First-principles data

tetragonal Ru2Ge3, +1.5% isotropic strain within the (001) plane by PET-OMat-S (machine-learned potential) => lowest Γ-point phonon frequency excluding acoustic modes (imaginary reported as negative) -34.65 cm-1
rock-salt PbSe, +0.5% isotropic strain within the (110) plane by rVV10 => lowest Γ-point phonon frequency excluding acoustic modes (imaginary reported as negative) 33.02 cm-1